Computed values

* Pd3In3Sn2 (R3m): GGA-PBE E_f -0.24 eV atom⁻¹
* sodium thioantimonite (R3c): GGA-PBEsol E_f -0.88 eV atom⁻¹
* NaBaCeNbO6 (F-43m): MACE-MPA-0 (machine-learned potential) E_f -2.93 eV atom⁻¹
* SrCaFeTaO6 (F-43m): GGA-PBEsol E_f -2.63 eV atom⁻¹
* ordered Ga0.5Al0.5N (R-3m): GGA-PBEsol E_f -0.76 eV atom⁻¹
* Au2In6Sn (P-3m1), P3m1 configuration, 33% heteroatomic pairs: PET-MAD-S 1.6 (machine-learned potential) E_f -0.17 eV atom⁻¹
* GeBiSbTe4 (P2): GGA-PBEsol (remark: doubtful: it includes the strain energy of another functional's geometry) E_f -0.03 eV atom⁻¹
* bismuth antimonide (P63mc): PBE+D3 E_f 0.17 eV atom⁻¹
* BaIn2 (P4/nmm): GGA-PBEsol E_f -0.49 eV atom⁻¹
* Ti3CrN4 (Pm-3m): GGA-PBE (remark: doubtful: it includes the strain energy of another functional's geometry) E_f -1.37 eV atom⁻¹
* W4Co2C (Fd-3m): GGA-PBE E_f -0.07 eV atom⁻¹
* ordered Mg0.5Zn0.5O (P3m1): GGA-PBE (remark: doubtful: it includes the strain energy of another functional's geometry) E_f -1.98 eV atom⁻¹
* magnesium germanium arsenide (Pna21): MS2 (remark: doubtful: it includes the strain energy of another functional's geometry) E_f -0.31 eV atom⁻¹
* ordered ZnS0.5Se0.5 (Cm): r²SCAN (remark: doubtful: it includes the strain energy of another functional's geometry) E_f -0.91 eV atom⁻¹
* Sr2OI2 (Cmmm): r²SCAN+D3(BJ) (remark: doubtful: it includes the strain energy of another functional's geometry) E_f -2.36 eV atom⁻¹
* Ti3CN2 (P-3m1): PET-OMAD-S (machine-learned potential) E_f -1.66 eV atom⁻¹